Computed values

Q: What does SevenNet-l3i5 (machine-learned potential) give for the point defect Ga_Mg^{0} (site 4 of 5) in Ga1 Mg14 Sn1 [P4/mmm] (32 atoms per supercell, pure elements as reference)?
A: The energy of formation is -0.17 eV.

Q: What does r2SCAN meta-GGA give for Al1 Nb6 Pt1 [Pm-3]?
A: The a-axis length is 5.176 angstrom.